P impurity at the fcc Ir Σ9 (221)[1$\bar{1}$0] symmetric tilt GB, 1.13 at/nm² of solute by r2SCAN (remark: this method missed its lab check) => minimum segregation energy over all sites, relative to the most stable bulk Ir site (negative if bound) -2.12 eV